{"compound": "NaBS2", "space_group": "R3m, No. 160", "method": "vdW-DF", "calculated electronic band gap [eV]": 0.45}